First-principles data

m-ZrO2, oxygen divacancy (V(O)–V(O)), charge +1, spin 1/2, on the O site with 4 Zr at a mean 2.21 Å and the O site with 3 Zr at a mean 2.09 Å, about C1 symmetry, nucleus: Zr with 6 O at 2.05 to 2.18 Å, 4.14 Å from the atom with the most spin | PBEsol on HSE06 geometries (remark: not checked against measurements) | ⁹¹Zr quadrupole coupling constant C_Q -62.4 MHz